Calculated properties

When the reaction Zr-O + H2O → Zr-OH + H-O of one molecule with one Zr-O bond in vitreous Zr2Al2O7 (at a representative 2.28 Å Zr–O bond, with the attacked Zr coordinated by 8 O, and the leaving O by 2 Al and 2 Zr at 99°, 102° and 135° to that bond) is calculated with PBE0-D3(BJ) on r²SCAN+rVV10 geometries (remark: the same calculation in r2SCAN+rVV10 missed its lab check on reaction energies; a learned potential made the glass; other bonds change too; the search is unsure in glasses with a metal; the attacked bond doesn't fully break), the reaction energy ΔE referenced to the isolated molecule and the bare glass, negative if favorable is 1.38 eV.
We ran r²SCAN on r²SCAN+rVV10 geometries on a C atom (bonded to O and 2 C) of intact adsorbed acetylacetone (enol) on pristine (001) facet of C54-type TiSi2 (at a coverage of 0.64/nm²) (remark: the thin slab distorts; the surface is metastable, as it has a lower form) and found that its ground-state Bader charge of C is 0.50 e, its QTAIM charge of C in the presence of the core hole, including the hole's charge is -0.51 e and its change in adsorbate Bader electron population from the ground state to the core-hole state (overestimates electron transfer) is 0.73.
We ran HSE06 (partly with r²SCAN force constants) + T-matrix on the Zn(Cd) defect in CdTe (neutral charge state) (remark: not checked against measurements; a lower structure may have been missed; this charge state may not be the stable one) and found that its phonon frequency at the scattering resonance is 1.7 THz.
When Mo(NMe2)4 adsorbed on Co(0001), with a full layer of H in fcc hollows (coverage 1.19 per nm², intact) is calculated with vdW-DF2 (remark: not checked against measurements), the adsorption energy E_ads (negative = exothermic) is -1.14 eV.
We ran harmonic transition-state theory on rev-vdW-DF2 on CH2CHCHCHCCH_ads → CHCHCHCHCCH_ads + H_ads on aluminum-terminated theta-phase CuAl2(001) (remark: this method missed its lab check on barriers) and found that its log₁₀ of the forward rate constant kf (s⁻¹) at 200 °C is 0.6, its log₁₀ of the forward rate constant kf (s⁻¹) at 300 °C is 2.8, its log₁₀ of the forward rate constant kf (s⁻¹) at 400 °C is 4.4, its log10 kb (s⁻¹ per site, unit coverages) at 300 °C is 1.4 and its common logarithm of the reaction probability per molecule striking the surface from the gas at 300 °C is 0.0.
When Ru(10-11): cyclo[C(CHC)CH(O)CHCHCHCH]* → cyclo[C(CHC)CH(O)CHCCHCH]* + H* is calculated with r²SCAN+rVV10//rev-vdW-DF2 (remark: the same calculation in rev-vdW-DF2 missed its lab check), the activation barrier relative to the adsorbed reactant is 0.68 eV.
When the reaction N-H* + BCl3 → N-BCl2* + HCl (first ligand exchange) on β-Si3N4(0001), surface coverage 6.0 NH2 nm⁻² and 6.0 NH nm⁻² (1.50 nm² surface cell) is calculated with ωB97M-V//r²SCAN+rVV10 (remark: not checked against measurements), the E_ads before reaction (negative = bound) is -1.73 eV, the energy of reaction between isolated reactants and isolated products is -0.82 eV, the energy change from separated reactants to products still adsorbed on the surface is -0.92 eV and the desorption energy of the gaseous product is 0.10 eV.
We ran r²SCAN with half a core hole on an O atom (neighbours Ga at 1.89 Å (which has 5 O), Ga at 1.94 Å (5 O), In at 2.05 Å (6 O)) in amorphous indium gallium zinc oxide with an atomic ratio of In:Ga:Zn = 2:1:1 (sample 4, generated by quenching, no defect introduced, smeared by 1 eV, energy axis anchored to the peak position measured for ZnO) (remark: not checked against measurements; a learned potential made the glass) and found that its X-ray absorption cross-section σ at O K-edge peak 1 of 3 is 0.97 Mb, its σ_abs at O K-edge peak 2 of 3 is 1.00 Mb and its O K-edge absorption cross section at the 3rd of 3 peaks is 0.57 Mb.
We ran RPBE//r²SCAN+rVV10 on the reaction Al(HCOO)2* + F* → Al vacancy + AlF(HCOO)2(g) at a top Al atom (originally bonded to 5 F) on five-coordinate site of α-AlF3(01-12) (1.92 nm² surface cell) (remark: not checked against measurements; a state may be metastable) and found that its desorption energy of the volatile etch product is 2.94 eV.
We ran r²SCAN on HSE06 geometries on Fe on Ti's site in rutile TiO2 (P42/mnm) (charge 0, spin 2, about D2h symmetry, nucleus: O with 2 Ti at 1.88 to 1.89 Å and 1 Fe at 2.05 Å, 2.05 Å from the atom with the most spin, mean of 2 alike) and found that its ¹⁷O CQ is -2.21 MHz and its site spin magnetisation (Voronoi-cell integration) is 0.080 electrons.
When the gas-phase reaction In(NMe2) → InH + MeN=CH2 is calculated with ωB97M(2)//PBE0-D3(BJ) (remark: not checked against measurements; the saddle lies below the separated products), the one-step enthalpic barrier at 298 K is 137.7 kJ mol⁻¹.
When the (N(i) + N(i)) complex in monoclinic HfO2 (charge +1, spin 1/2, about C1 symmetry, nucleus: Hf with 7 O at 2.08 to 2.30 Å and 1 N at 2.39 Å, 3.27 Å from the atom with the most spin) is calculated with r²SCAN on HSE06 geometries (remark: this charge is never the stable one), the site spin magnetisation (Voronoi-cell integration) is 0.018 electrons.